We ran r2SCAN ΔSCF on r2SCAN+rVV10 geometries on a Cl atom (bonded to 2 Hf of the surface) of reacted SiMeCl3 (split into CH3Cl2Si (on Hf and O) and Cl (on Hf)) on clean m-HfO<sub>2</sub>(-111) (coverage 0.76 per nm²) (remark: not checked against measurements; other products may be lower) and found that its core-level Cl 2p3/2 binding-energy shift (relative to Cl bonded to Si in gaseous SiMeCl3) is -2.70 eV, its initial-state part of the Cl 2p3/2 shift (relative to Cl bonded to Si in gaseous SiMeCl3) is -1.02 eV and its final-state (screening) part of the Cl 2p3/2 shift (relative to Cl bonded to Si in gaseous SiMeCl3) is -1.68 eV.
When a Cl atom (in BCl2; bonded to B) of reacted BCl3 (split into BCl2 (on Ga and O) and Cl (on Ga)) on bare (010)-oriented β-Ga<sub>2</sub>O<sub>3</sub> surface (coverage 0.73 per nm²) is calculated with HSE06 ΔSCF on r2SCAN+rVV10 geometries (remark: not checked against measurements; the surface is metastable, as it has a lower form; other products may be lower), the ΔBE(Cl 2p3/2) vs. Cl bonded to B in BCl<sub>3</sub>(g) is -1.60 eV.